Computed values

[GGA-PBEsol] BaMgF2 (space group No. 166): lowest ω_opt(Γ) (< 0 if imaginary) = 84.77 1/cm
[HSE12s] Cs2PbCl2At2 (space group No. 139): lowest ω_opt(Γ) (< 0 if imaginary) = 20.67 1/cm